Relaxed structures from a DFT study of a neutral Si atom on C's site in H-covered diamond(001)-2×1

They can include metastable forms and reference structures, such as a clean host or a free molecule. Learned potentials proposed many of the starting structures, and made any amorphous part.

A slab (C223H32Si), relaxed in r2SCAN+rVV10 with the first 48 atoms held:
256
Lattice="10.0618 0 0 0 10.0618 0 0 0 25" pbc="T T F"
H 1.184 0 6
H 3.847 0 6
H 6.215 0 6
H 8.878 0 6
H 1.184 2.515 6
H 3.847 2.515 6
H 6.215 2.515 6
H 8.878 2.515 6
H 1.184 5.031 6
H 3.847 5.031 6
H 6.215 5.031 6
H 8.878 5.031 6
H 1.184 7.546 6
H 3.847 7.546 6
H 6.215 7.546 6
H 8.878 7.546 6
C 0.8 0 7.01
C 4.231 0 7.01
C 5.831 0 7.01
C 9.262 0 7.01
C 0.8 2.515 7.01
C 4.231 2.515 7.01
C 5.831 2.515 7.01
C 9.262 2.515 7.01
C 0.8 5.031 7.01
C 4.231 5.031 7.01
C 5.831 5.031 7.01
C 9.262 5.031 7.01
C 0.8 7.546 7.01
C 4.231 7.546 7.01
C 5.831 7.546 7.01
C 9.262 7.546 7.01
C 1.258 1.258 7.785
C 3.773 1.258 7.785
C 6.289 1.258 7.785
C 8.804 1.258 7.785
C 1.258 3.773 7.785
C 3.773 3.773 7.785
C 6.289 3.773 7.785
C 8.804 3.773 7.785
C 1.258 6.289 7.785
C 3.773 6.289 7.785
C 6.289 6.289 7.785
C 8.804 6.289 7.785
C 1.258 8.804 7.785
C 3.773 8.804 7.785
C 6.289 8.804 7.785
C 8.804 8.804 7.785
C 2.516 1.258 8.623
C 7.546 1.258 8.623
C 2.516 3.773 8.623
C 7.546 3.773 8.623
C 2.516 6.289 8.623
C 7.546 6.288 8.623
C 2.516 8.804 8.623
C 7.546 8.804 8.623
C 0 1.258 8.782
C 5.031 1.258 8.781
C 0 3.773 8.781
C 5.031 3.773 8.781
C 0 6.288 8.782
C 5.031 6.288 8.781
C 0 8.804 8.782
C 5.031 8.804 8.782
C 2.516 0 9.546
C 7.546 0 9.546
C 2.516 2.516 9.546
C 7.546 2.516 9.546
C 2.516 5.031 9.546
C 7.546 5.031 9.546
C 2.516 7.546 9.546
C 7.546 7.546 9.546
C 0 0 9.633
C 5.031 0 9.633
C 0 2.516 9.633
C 5.031 2.516 9.633
C 0 5.031 9.633
C 5.031 5.031 9.633
C 0 7.546 9.633
C 5.031 7.546 9.633
C 1.27 0 10.48
C 3.762 0 10.481
C 6.3 0 10.481
C 8.792 0.001 10.48
C 1.27 2.516 10.481
C 3.762 2.516 10.481
C 6.3 2.516 10.481
C 8.792 2.516 10.481
C 1.27 5.031 10.481
C 3.762 5.031 10.481
C 6.3 5.03 10.481
C 8.792 5.03 10.481
C 1.27 7.546 10.48
C 3.762 7.546 10.481
C 6.3 7.546 10.481
C 8.792 7.546 10.48
C 1.271 1.259 11.37
C 3.761 1.259 11.37
C 6.301 1.259 11.37
C 8.791 1.259 11.37
C 1.271 3.773 11.37
C 3.761 3.773 11.371
C 6.301 3.773 11.371
C 8.791 3.773 11.37
C 1.271 6.288 11.37
C 3.761 6.288 11.37
C 6.301 6.288 11.37
C 8.791 6.287 11.37
C 1.271 8.804 11.369
C 3.761 8.804 11.369
C 6.301 8.804 11.369
C 8.79 8.804 11.368
C 0 1.259 12.256
C 2.517 1.259 12.262
C 5.031 1.259 12.259
C 7.545 1.259 12.262
C 0 3.773 12.257
C 2.516 3.773 12.264
C 5.031 3.773 12.26
C 7.545 3.773 12.263
C 0 6.288 12.256
C 2.517 6.287 12.262
C 5.031 6.287 12.259
C 7.545 6.287 12.262
C -0.001 8.804 12.253
C 2.517 8.804 12.261
C 5.031 8.804 12.257
C 7.545 8.804 12.261
C 0 -0.001 13.147
C 2.517 0.001 13.144
C 7.546 0.002 13.144
C 2.517 2.517 13.149
C 7.544 2.517 13.148
C 2.517 5.03 13.149
C 7.544 5.029 13.148
C 0 7.547 13.147
C 2.517 7.545 13.144
C 7.546 7.545 13.144
C 5.032 0.001 13.151
C 0 2.516 13.151
C 5.03 2.517 13.157
C 0 5.03 13.151
C 5.03 5.029 13.157
C 5.032 7.545 13.151
C 3.761 0.002 14.038
C 6.303 0.002 14.037
C 8.79 0 14.034
C 1.273 2.515 14.039
C 3.76 2.517 14.046
C 6.3 2.518 14.046
C 8.789 2.516 14.038
C 1.273 5.031 14.039
C 3.76 5.029 14.046
C 6.3 5.029 14.046
C 8.789 5.031 14.038
C 1.27 7.547 14.032
C 3.761 7.545 14.038
C 6.303 7.544 14.037
C 8.79 7.547 14.034
C 1.27 10.061 14.032
C 1.269 1.253 14.921
C 3.761 1.26 14.932
C 6.302 1.261 14.932
C 8.791 1.256 14.923
C 1.273 3.773 14.932
C 3.759 3.773 14.943
C 6.296 3.773 14.945
C 8.789 3.773 14.927
C 1.269 6.293 14.921
C 3.761 6.286 14.932
C 6.302 6.285 14.932
C 8.791 6.291 14.923
C 1.271 8.804 14.921
C 3.762 8.804 14.922
C 6.307 8.804 14.92
C 8.792 8.804 14.922
C -0.001 1.255 15.76
C 5.033 1.263 15.778
C 5.02 3.773 15.8
C 10.06 3.773 15.764
C -0.001 6.291 15.76
C 5.033 6.284 15.778
C 0.001 8.804 15.76
C 5.039 8.804 15.753
C 2.508 1.249 15.863
C 7.551 1.255 15.868
C 2.519 3.773 15.885
C 7.546 3.773 15.877
C 2.508 6.297 15.863
C 7.551 6.291 15.868
C 2.514 8.804 15.864
C 7.551 8.804 15.866
C 10.059 2.513 16.611
C 10.059 5.034 16.611
C 0.002 7.548 16.612
C 5.039 7.553 16.606
C 0.002 10.061 16.612
C 5.039 10.055 16.606
C 5.025 2.523 16.663
C 5.025 5.023 16.663
C 2.502 2.488 16.795
C 7.553 2.505 16.795
C 7.553 5.041 16.795
C 2.502 5.058 16.795
C 7.552 7.549 16.793
C 2.516 7.555 16.791
C 2.516 10.053 16.791
C 7.552 10.059 16.793
C 3.811 2.418 17.631
C 1.163 2.508 17.597
C 6.226 2.509 17.631
C 8.896 2.512 17.605
C 1.163 5.038 17.597
C 6.226 5.037 17.631
C 8.896 5.034 17.605
C 3.811 5.128 17.631
C 1.17 7.549 17.604
C 8.896 7.548 17.603
C 3.872 7.577 17.591
C 6.208 7.554 17.599
C 3.872 10.031 17.591
C 1.17 10.059 17.604
C 6.208 10.055 17.599
C 8.896 10.06 17.603
C 4.214 1.182 18.414
C 5.854 1.234 18.42
C 0.811 1.256 18.414
C 9.251 1.255 18.415
C 0.818 3.773 18.404
C 9.26 3.773 18.411
C 0.811 6.291 18.414
C 5.854 6.312 18.42
C 9.251 6.291 18.415
C 4.214 6.365 18.414
C 0.812 8.804 18.415
C 4.225 8.804 18.399
C 5.851 8.804 18.408
C 9.251 8.804 18.414
C 6.066 3.773 18.503
Si 4.184 3.773 18.785
H 3.792 1.132 19.425
H 6.274 1.213 19.431
H 1.244 1.261 19.42
H 8.82 1.254 19.422
H 1.242 3.773 19.413
H 6.731 3.773 19.368
H 8.852 3.773 19.425
H 1.244 6.286 19.42
H 6.274 6.334 19.431
H 8.82 6.292 19.422
H 3.792 6.415 19.425
H 1.242 8.804 19.422
H 3.787 8.804 19.403
H 6.277 8.804 19.417
H 8.82 8.804 19.421
H 3.604 3.773 20.155

A slab (C223H32Si), relaxed in r2SCAN+rVV10 with the first 48 atoms held:
256
Lattice="10.0618 0 0 0 10.0618 0 0 0 25" pbc="T T F"
H 1.184 0 6
H 3.847 0 6
H 6.215 0 6
H 8.878 0 6
H 1.184 2.515 6
H 3.847 2.515 6
H 6.215 2.515 6
H 8.878 2.515 6
H 1.184 5.031 6
H 3.847 5.031 6
H 6.215 5.031 6
H 8.878 5.031 6
H 1.184 7.546 6
H 3.847 7.546 6
H 6.215 7.546 6
H 8.878 7.546 6
C 0.8 0 7.01
C 4.231 0 7.01
C 5.831 0 7.01
C 9.262 0 7.01
C 0.8 2.515 7.01
C 4.231 2.515 7.01
C 5.831 2.515 7.01
C 9.262 2.515 7.01
C 0.8 5.031 7.01
C 4.231 5.031 7.01
C 5.831 5.031 7.01
C 9.262 5.031 7.01
C 0.8 7.546 7.01
C 4.231 7.546 7.01
C 5.831 7.546 7.01
C 9.262 7.546 7.01
C 1.258 1.258 7.785
C 3.773 1.258 7.785
C 6.289 1.258 7.785
C 8.804 1.258 7.785
C 1.258 3.773 7.785
C 3.773 3.773 7.785
C 6.289 3.773 7.785
C 8.804 3.773 7.785
C 1.258 6.289 7.785
C 3.773 6.289 7.785
C 6.289 6.289 7.785
C 8.804 6.289 7.785
C 1.258 8.804 7.785
C 3.773 8.804 7.785
C 6.289 8.804 7.785
C 8.804 8.804 7.785
C 2.516 1.258 8.624
C 7.546 1.258 8.623
C 2.516 3.773 8.624
C 7.546 3.773 8.623
C 2.516 6.289 8.624
C 7.546 6.289 8.623
C 2.516 8.804 8.624
C 7.546 8.804 8.623
C 0 1.258 8.781
C 5.03 1.258 8.782
C 0 3.773 8.781
C 5.03 3.773 8.782
C 0.001 6.289 8.781
C 5.03 6.289 8.782
C 0.001 8.804 8.781
C 5.03 8.804 8.782
C 2.516 0 9.547
C 7.546 0 9.546
C 2.516 2.515 9.547
C 7.546 2.515 9.546
C 2.516 5.031 9.547
C 7.546 5.031 9.546
C 2.516 7.546 9.547
C 7.546 7.546 9.546
C 0.001 0 9.633
C 5.03 0 9.633
C 0 2.515 9.633
C 5.03 2.515 9.633
C 0.001 5.031 9.633
C 5.03 5.031 9.633
C 0.001 7.546 9.633
C 5.03 7.546 9.633
C 1.27 0 10.481
C 3.762 0 10.482
C 6.299 0 10.481
C 8.793 0 10.48
C 1.27 2.515 10.481
C 3.761 2.515 10.482
C 6.299 2.515 10.481
C 8.793 2.515 10.48
C 1.27 5.031 10.481
C 3.762 5.031 10.482
C 6.299 5.031 10.481
C 8.793 5.031 10.48
C 1.271 7.546 10.481
C 3.762 7.546 10.482
C 6.299 7.546 10.48
C 8.793 7.546 10.479
C 1.271 1.258 11.371
C 3.76 1.258 11.372
C 6.3 1.258 11.37
C 8.791 1.258 11.368
C 1.271 3.773 11.371
C 3.76 3.773 11.372
C 6.3 3.773 11.37
C 8.791 3.773 11.368
C 1.272 6.288 11.37
C 3.76 6.288 11.371
C 6.3 6.289 11.369
C 8.792 6.289 11.367
C 1.272 8.804 11.37
C 3.76 8.804 11.371
C 6.3 8.804 11.369
C 8.792 8.804 11.367
C 0 1.258 12.256
C 2.516 1.259 12.265
C 5.029 1.259 12.26
C 7.545 1.258 12.26
C 0 3.773 12.256
C 2.516 3.772 12.265
C 5.029 3.772 12.26
C 7.545 3.773 12.26
C 0.001 6.289 12.255
C 2.517 6.288 12.265
C 5.03 6.288 12.259
C 7.546 6.289 12.258
C 0.001 8.804 12.255
C 2.517 8.805 12.265
C 5.03 8.805 12.259
C 7.546 8.804 12.258
C 2.516 0.002 13.15
C 7.546 -0.001 13.141
C 7.543 2.515 13.144
C -0.001 5.033 13.148
C 2.516 5.029 13.15
C 7.546 5.032 13.141
C 0.004 7.546 13.15
C 2.519 7.546 13.149
C 7.548 7.546 13.141
C -0.001 10.06 13.148
C 5.03 0.002 13.155
C 2.516 2.515 13.152
C 5.029 2.515 13.158
C 10.06 2.515 13.15
C 5.03 5.029 13.155
C 5.031 7.546 13.153
C 3.759 0.004 14.048
C 6.305 0 14.035
C 1.27 2.515 14.04
C 6.3 2.515 14.042
C 8.786 2.515 14.034
C 1.269 5.033 14.036
C 3.759 5.027 14.048
C 6.305 5.031 14.035
C 8.788 5.033 14.031
C 1.277 7.546 14.041
C 3.762 7.546 14.044
C 6.305 7.546 14.035
C 8.794 7.546 14.032
C 1.269 10.06 14.036
C 8.788 10.06 14.031
C 3.758 2.515 14.052
C 1.261 1.25 14.924
C 3.758 1.263 14.948
C 6.301 1.253 14.928
C 8.783 1.254 14.919
C 1.261 3.781 14.924
C 3.758 3.768 14.948
C 6.301 3.778 14.928
C 8.783 3.777 14.919
C 1.276 6.287 14.93
C 3.764 6.284 14.934
C 6.308 6.287 14.921
C 8.795 6.29 14.919
C 1.276 8.806 14.93
C 3.764 8.808 14.934
C 6.308 8.806 14.921
C 8.795 8.802 14.919
C 5.04 1.26 15.785
C 10.045 1.254 15.758
C 5.04 3.771 15.785
C 10.045 3.777 15.758
C 0.004 6.29 15.762
C 5.042 6.284 15.764
C 0.004 8.803 15.762
C 5.042 8.809 15.764
C 2.493 1.253 15.88
C 7.544 1.255 15.868
C 2.493 3.778 15.88
C 7.544 3.776 15.868
C 2.522 6.286 15.883
C 7.556 6.291 15.859
C 2.522 8.807 15.883
C 7.556 8.801 15.859
C 5.048 0 16.636
C 5.079 2.515 16.636
C 10.006 2.515 16.604
C 5.048 5.03 16.636
C 10.06 5.033 16.613
C 0.006 7.546 16.614
C 5.049 7.546 16.598
C 10.06 10.06 16.613
C 2.52 0.001 16.824
C 2.367 2.515 16.776
C 7.542 2.515 16.801
C 2.52 5.03 16.824
C 7.558 5.042 16.785
C 2.524 7.546 16.799
C 7.559 7.546 16.783
C 7.558 10.051 16.785
C 1.161 0.002 17.614
C 1.076 2.515 17.571
C 6.223 2.515 17.633
C 8.86 2.515 17.6
C 1.161 5.029 17.614
C 6.237 5.048 17.604
C 8.891 5.037 17.599
C 1.173 7.546 17.612
C 3.886 7.546 17.581
C 6.223 7.546 17.588
C 8.898 7.546 17.6
C 6.237 10.045 17.604
C 8.891 10.055 17.599
C 3.903 5.076 17.656
C 3.903 10.016 17.656
Si 3.769 2.515 17.908
C 0.776 1.264 18.406
C 9.225 1.253 18.41
C 0.776 3.767 18.406
C 9.225 3.778 18.41
C 0.807 6.288 18.422
C 4.242 6.342 18.4
C 5.872 6.31 18.406
C 9.247 6.291 18.413
C 0.807 8.805 18.422
C 4.242 8.751 18.4
C 5.872 8.783 18.406
C 9.247 8.802 18.413
C 5.943 1.213 18.459
C 5.943 3.817 18.459
C 4.353 1.03 18.687
C 4.353 4.001 18.687
H 6.476 1.206 19.415
H 8.796 1.247 19.417
H 1.218 1.299 19.409
H 1.218 3.732 19.409
H 6.476 3.825 19.415
H 8.796 3.784 19.417
H 1.233 6.286 19.431
H 6.299 6.321 19.414
H 8.811 6.292 19.418
H 3.811 6.369 19.405
H 3.811 8.724 19.405
H 1.233 8.807 19.431
H 6.3 8.772 19.414
H 8.811 8.801 19.418
H 4.095 0.764 19.711
H 4.095 4.267 19.711

A slab (C223H32Si), relaxed in r2SCAN+rVV10 with the first 48 atoms held:
256
Lattice="10.0618 0 0 0 10.0618 0 0 0 25" pbc="T T F"
H 1.184 0 6
H 3.847 0 6
H 6.215 0 6
H 8.878 0 6
H 1.184 2.515 6
H 3.847 2.515 6
H 6.215 2.515 6
H 8.878 2.515 6
H 1.184 5.031 6
H 3.847 5.031 6
H 6.215 5.031 6
H 8.878 5.031 6
H 1.184 7.546 6
H 3.847 7.546 6
H 6.215 7.546 6
H 8.878 7.546 6
C 0.8 0 7.01
C 4.231 0 7.01
C 5.831 0 7.01
C 9.262 0 7.01
C 0.8 2.515 7.01
C 4.231 2.515 7.01
C 5.831 2.515 7.01
C 9.262 2.515 7.01
C 0.8 5.031 7.01
C 4.231 5.031 7.01
C 5.831 5.031 7.01
C 9.262 5.031 7.01
C 0.8 7.546 7.01
C 4.231 7.546 7.01
C 5.831 7.546 7.01
C 9.262 7.546 7.01
C 1.258 1.258 7.785
C 3.773 1.258 7.785
C 6.289 1.258 7.785
C 8.804 1.258 7.785
C 1.258 3.773 7.785
C 3.773 3.773 7.785
C 6.289 3.773 7.785
C 8.804 3.773 7.785
C 1.258 6.289 7.785
C 3.773 6.289 7.785
C 6.289 6.289 7.785
C 8.804 6.289 7.785
C 1.258 8.804 7.785
C 3.773 8.804 7.785
C 6.289 8.804 7.785
C 8.804 8.804 7.785
C 2.515 1.258 8.624
C 7.546 1.258 8.623
C 2.515 3.773 8.624
C 7.546 3.773 8.623
C 2.515 6.289 8.623
C 7.546 6.288 8.623
C 2.515 8.804 8.623
C 7.546 8.804 8.623
C 0 1.258 8.782
C 5.031 1.258 8.782
C 0 3.773 8.782
C 5.031 3.773 8.782
C 0 6.289 8.782
C 5.031 6.289 8.782
C 0 8.804 8.782
C 5.031 8.804 8.781
C 2.515 0 9.547
C 7.546 0 9.546
C 2.515 2.515 9.547
C 7.546 2.515 9.547
C 2.515 5.031 9.547
C 7.546 5.031 9.546
C 2.515 7.546 9.546
C 7.546 7.546 9.544
C 0 0 9.633
C 5.031 0 9.633
C 0 2.515 9.634
C 5.031 2.515 9.634
C 0 5.031 9.633
C 5.031 5.031 9.633
C 0 7.546 9.633
C 5.031 7.546 9.633
C 1.27 0 10.481
C 3.761 0 10.481
C 6.3 0 10.481
C 8.792 0 10.481
C 1.27 2.515 10.482
C 3.761 2.515 10.482
C 6.3 2.515 10.481
C 8.793 2.516 10.481
C 1.27 5.031 10.481
C 3.761 5.031 10.481
C 6.3 5.031 10.481
C 8.792 5.031 10.481
C 1.269 7.546 10.48
C 3.761 7.546 10.48
C 6.301 7.546 10.478
C 8.791 7.546 10.478
C 1.271 1.258 11.371
C 3.76 1.258 11.371
C 6.301 1.258 11.371
C 8.791 1.258 11.371
C 1.271 3.773 11.371
C 3.76 3.773 11.371
C 6.301 3.773 11.371
C 8.791 3.773 11.371
C 1.271 6.29 11.37
C 3.76 6.29 11.37
C 6.302 6.29 11.368
C 8.79 6.29 11.368
C 1.271 8.803 11.37
C 3.76 8.803 11.369
C 6.302 8.803 11.368
C 8.79 8.803 11.368
C 0 1.257 12.258
C 2.515 1.257 12.265
C 5.03 1.257 12.258
C 7.546 1.258 12.264
C 0 3.774 12.258
C 2.515 3.774 12.265
C 5.03 3.774 12.258
C 7.546 3.773 12.264
C 2.515 6.29 12.263
C 5.033 6.291 12.254
C 7.546 6.289 12.261
C 10.06 6.291 12.254
C 2.515 8.803 12.263
C 5.033 8.802 12.254
C 7.546 8.804 12.261
C 10.06 8.802 12.254
C 7.546 0.001 13.147
C 7.546 2.515 13.15
C 2.515 5.033 13.147
C 5.034 5.037 13.146
C 7.546 5.03 13.147
C 10.059 5.037 13.146
C 7.546 7.546 13.144
C 2.515 10.059 13.147
C 5.034 10.055 13.146
C 10.059 10.055 13.146
C 0.002 2.516 13.155
C 2.515 2.516 13.152
C 5.029 2.515 13.155
C 0 7.546 13.151
C 2.515 7.546 13.151
C 5.03 7.546 13.151
C 6.301 -0.001 14.038
C 8.792 -0.001 14.038
C 1.273 2.516 14.046
C 3.758 2.516 14.046
C 6.3 2.515 14.042
C 8.793 2.516 14.042
C 1.26 5.04 14.032
C 3.771 5.04 14.032
C 6.3 5.032 14.038
C 8.792 5.032 14.038
C 1.272 7.546 14.046
C 3.759 7.546 14.046
C 6.3 7.546 14.035
C 8.793 7.546 14.035
C 1.26 10.053 14.032
C 3.771 10.053 14.032
C 1.262 1.234 14.921
C 3.769 1.234 14.921
C 6.3 1.258 14.932
C 8.793 1.258 14.932
C 1.262 3.797 14.921
C 3.769 3.797 14.921
C 6.3 3.773 14.932
C 8.793 3.773 14.932
C 1.269 6.291 14.938
C 3.762 6.291 14.938
C 6.301 6.29 14.924
C 8.792 6.29 14.924
C 1.269 8.802 14.937
C 3.762 8.802 14.937
C 6.301 8.803 14.924
C 8.792 8.803 14.924
C 2.515 1.145 15.813
C 5.033 1.256 15.787
C 10.059 1.256 15.787
C 5.034 3.775 15.787
C 10.059 3.775 15.787
C 2.515 3.886 15.813
C 5.034 6.289 15.772
C 10.059 6.289 15.772
C 5.034 8.804 15.772
C 10.059 8.804 15.772
C 7.546 1.254 15.863
C 7.546 3.777 15.863
C 2.515 6.305 15.9
C 7.546 6.294 15.858
C 2.515 8.788 15.9
C 7.546 8.799 15.858
C 5.043 -0.001 16.632
C 10.05 -0.001 16.632
C 5.043 5.032 16.632
C 10.05 5.032 16.632
C 5.036 7.546 16.62
C 10.056 7.546 16.62
C 5.066 2.515 16.666
C 10.027 2.515 16.666
C 7.546 2.515 16.783
C 7.546 5.047 16.778
C 2.515 5.059 16.824
C 2.515 7.546 16.818
C 7.546 7.546 16.784
C 2.515 10.034 16.824
C 7.546 10.046 16.778
Si 2.516 2.515 16.929
C 1.132 0 17.648
C 3.898 0 17.648
C 6.262 2.515 17.616
C 8.83 2.515 17.616
C 1.133 5.031 17.648
C 3.898 5.031 17.648
C 6.233 5.045 17.599
C 8.86 5.045 17.599
C 1.155 7.546 17.622
C 3.876 7.546 17.622
C 6.212 7.546 17.6
C 8.88 7.546 17.6
C 6.233 10.048 17.599
C 8.86 10.048 17.599
C 1.001 2.515 17.807
C 4.03 2.515 17.807
C 5.952 1.233 18.434
C 9.141 1.233 18.434
C 5.952 3.798 18.434
C 9.14 3.798 18.434
C 0.783 6.296 18.434
C 4.248 6.296 18.434
C 5.873 6.297 18.416
C 9.22 6.297 18.416
C 0.783 8.797 18.434
C 4.248 8.797 18.434
C 5.873 8.796 18.416
C 9.22 8.796 18.416
C 0.676 1.23 18.52
C 4.355 1.23 18.52
C 0.676 3.801 18.52
C 4.355 3.801 18.52
H 6.438 1.216 19.413
H 8.655 1.216 19.414
H 6.438 3.815 19.413
H 8.655 3.815 19.414
H 1.201 6.303 19.447
H 3.83 6.303 19.447
H 6.314 6.301 19.418
H 8.779 6.301 19.418
H 1.201 8.79 19.447
H 3.83 8.79 19.447
H 6.314 8.792 19.418
H 8.779 8.792 19.418
H 1.069 1.187 19.54
H 3.961 1.187 19.54
H 1.069 3.844 19.54
H 3.962 3.844 19.54

A slab (C223H32Si), relaxed in r2SCAN+rVV10 with the first 48 atoms held:
256
Lattice="10.0618 0 0 0 10.0618 0 0 0 25" pbc="T T F"
H 1.184 0 6
H 3.847 0 6
H 6.215 0 6
H 8.878 0 6
H 1.184 2.515 6
H 3.847 2.515 6
H 6.215 2.515 6
H 8.878 2.515 6
H 1.184 5.031 6
H 3.847 5.031 6
H 6.215 5.031 6
H 8.878 5.031 6
H 1.184 7.546 6
H 3.847 7.546 6
H 6.215 7.546 6
H 8.878 7.546 6
C 0.8 0 7.01
C 4.231 0 7.01
C 5.831 0 7.01
C 9.262 0 7.01
C 0.8 2.515 7.01
C 4.231 2.515 7.01
C 5.831 2.515 7.01
C 9.262 2.515 7.01
C 0.8 5.031 7.01
C 4.231 5.031 7.01
C 5.831 5.031 7.01
C 9.262 5.031 7.01
C 0.8 7.546 7.01
C 4.231 7.546 7.01
C 5.831 7.546 7.01
C 9.262 7.546 7.01
C 1.258 1.258 7.785
C 3.773 1.258 7.785
C 6.289 1.258 7.785
C 8.804 1.258 7.785
C 1.258 3.773 7.785
C 3.773 3.773 7.785
C 6.289 3.773 7.785
C 8.804 3.773 7.785
C 1.258 6.289 7.785
C 3.773 6.289 7.785
C 6.289 6.289 7.785
C 8.804 6.289 7.785
C 1.258 8.804 7.785
C 3.773 8.804 7.785
C 6.289 8.804 7.785
C 8.804 8.804 7.785
C 2.515 1.258 8.624
C 7.547 1.258 8.624
C 2.515 3.773 8.624
C 7.546 3.773 8.624
C 2.515 6.289 8.623
C 7.546 6.289 8.623
C 2.515 8.804 8.623
C 7.547 8.804 8.623
C 0 1.258 8.782
C 5.031 1.258 8.782
C 0 3.773 8.782
C 5.031 3.773 8.782
C 0 6.288 8.781
C 5.031 6.289 8.782
C 0 8.804 8.781
C 5.031 8.804 8.781
C 2.515 0 9.547
C 7.547 0 9.546
C 2.515 2.516 9.547
C 7.546 2.516 9.547
C 2.515 5.031 9.547
C 7.546 5.031 9.546
C 2.515 7.546 9.545
C 7.547 7.546 9.545
C 0 0 9.633
C 5.031 0 9.633
C 0 2.516 9.634
C 5.031 2.515 9.634
C 0 5.03 9.633
C 5.031 5.031 9.634
C 0 7.546 9.631
C 5.031 7.546 9.632
C 1.269 0 10.481
C 3.761 0 10.481
C 6.3 0 10.481
C 8.793 0 10.481
C 1.269 2.516 10.482
C 3.761 2.515 10.482
C 6.3 2.515 10.482
C 8.793 2.516 10.482
C 1.269 5.031 10.481
C 3.761 5.031 10.481
C 6.3 5.031 10.481
C 8.793 5.031 10.481
C 1.267 7.546 10.478
C 3.761 7.546 10.479
C 6.3 7.546 10.479
C 8.794 7.546 10.478
C 1.27 1.259 11.372
C 3.76 1.258 11.371
C 6.301 1.258 11.371
C 8.792 1.259 11.372
C 1.27 3.773 11.372
C 3.76 3.773 11.371
C 6.301 3.773 11.371
C 8.792 3.773 11.372
C 1.268 6.29 11.368
C 3.759 6.29 11.369
C 6.302 6.29 11.369
C 8.793 6.29 11.368
C 1.268 8.803 11.368
C 3.759 8.803 11.369
C 6.302 8.803 11.369
C 8.793 8.803 11.368
C 0 1.258 12.261
C 2.515 1.257 12.263
C 5.031 1.257 12.259
C 7.547 1.257 12.263
C 0 3.773 12.261
C 2.515 3.774 12.263
C 5.031 3.774 12.26
C 7.547 3.774 12.263
C 0 6.289 12.258
C 2.511 6.291 12.258
C 5.031 6.29 12.256
C 7.55 6.291 12.258
C 0 8.804 12.258
C 2.511 8.801 12.258
C 5.031 8.803 12.256
C 7.55 8.801 12.258
C 2.51 5.038 13.14
C 7.552 5.038 13.14
C 2.513 7.546 13.145
C 7.549 7.546 13.145
C 2.51 10.055 13.14
C 5.031 10.058 13.15
C 7.552 10.055 13.14
C 0 0 13.156
C 0 2.516 13.159
C 2.516 2.516 13.151
C 5.031 2.516 13.157
C 7.545 2.515 13.151
C 0 5.031 13.156
C 5.031 5.034 13.15
C 0 7.546 13.154
C 5.031 7.546 13.153
C 1.275 2.516 14.047
C 3.761 2.515 14.045
C 6.301 2.515 14.045
C 8.787 2.516 14.047
C 1.272 5.033 14.042
C 3.745 5.042 14.028
C 6.317 5.042 14.028
C 8.789 5.033 14.042
C 1.272 7.546 14.041
C 3.756 7.546 14.039
C 6.306 7.546 14.039
C 8.79 7.546 14.04
C 1.272 10.06 14.042
C 3.745 10.05 14.028
C 6.317 10.05 14.028
C 8.789 10.06 14.042
C 3.749 1.232 14.919
C 6.312 1.232 14.919
C 1.273 1.256 14.936
C 8.789 1.256 14.936
C 1.273 3.775 14.936
C 3.749 3.799 14.919
C 6.312 3.799 14.919
C 8.789 3.775 14.936
C 1.271 6.29 14.932
C 3.756 6.294 14.93
C 6.305 6.294 14.93
C 8.791 6.289 14.931
C 1.271 8.803 14.932
C 3.756 8.799 14.93
C 6.306 8.799 14.93
C 8.791 8.803 14.931
C 5.031 1.124 15.709
C 5.031 3.907 15.709
C 0 1.256 15.768
C 0 3.775 15.768
C 0 6.29 15.77
C 5.031 6.311 15.774
C 0 8.803 15.769
C 5.031 8.782 15.774
C 2.514 1.252 15.894
C 7.547 1.252 15.894
C 2.514 3.778 15.894
C 7.547 3.779 15.894
C 2.514 6.291 15.878
C 7.547 6.291 15.878
C 2.514 8.802 15.879
C 7.548 8.802 15.878
C 0 2.515 16.615
C 0 5.033 16.621
C 5.031 5.076 16.628
C 0 7.546 16.622
C 5.031 7.546 16.616
C 5.031 10.017 16.627
C 0 10.06 16.621
Si 5.031 2.515 16.73
C 2.514 5.037 16.812
C 7.548 5.037 16.812
C 2.514 7.546 16.804
C 7.548 7.546 16.804
C 2.514 10.056 16.812
C 7.548 10.056 16.812
C 2.475 2.515 16.851
C 7.587 2.516 16.851
C 1.14 2.515 17.601
C 8.921 2.515 17.601
C 1.166 5.033 17.615
C 3.859 5.045 17.631
C 6.202 5.045 17.631
C 8.895 5.033 17.615
C 1.168 7.546 17.614
C 3.863 7.546 17.609
C 6.199 7.546 17.609
C 8.894 7.546 17.614
C 3.86 10.047 17.63
C 6.202 10.047 17.631
C 1.166 10.06 17.615
C 8.895 10.06 17.615
C 3.686 2.515 17.854
C 6.376 2.515 17.855
C 0.807 1.258 18.421
C 9.255 1.258 18.421
C 0.807 3.773 18.421
C 9.255 3.773 18.421
C 0.811 6.289 18.426
C 4.217 6.304 18.427
C 5.845 6.304 18.427
C 9.251 6.289 18.426
C 0.811 8.803 18.426
C 4.217 8.789 18.427
C 5.845 8.789 18.427
C 9.251 8.803 18.426
C 4.184 1.215 18.522
C 5.878 1.215 18.522
C 4.184 3.816 18.522
C 5.878 3.816 18.522
H 1.248 1.271 19.423
H 8.814 1.271 19.422
H 1.248 3.76 19.422
H 8.814 3.76 19.423
H 1.242 6.289 19.432
H 3.788 6.314 19.434
H 6.273 6.315 19.434
H 8.82 6.289 19.432
H 1.242 8.804 19.432
H 3.788 8.779 19.434
H 6.273 8.778 19.434
H 8.82 8.804 19.432
H 3.827 1.07 19.55
H 6.234 1.07 19.55
H 3.827 3.961 19.55
H 6.234 3.961 19.55
